Computed values

cubic gallium aluminum arsenide Ga$_{7}$AlAs$_{8}$ (F$\bar{4}$3m), lanthanum replacing gallium (La$_{Ga}$), ordered-alloy cell, site 4a, As coordination number 4, mean interatomic distance to these As atoms 2.46 Å by r2SCAN -> closest lanthanum–arsenic distance, charge state 0 2.77 Å, off-centre displacement of the La atom at charge 0 1.12 Å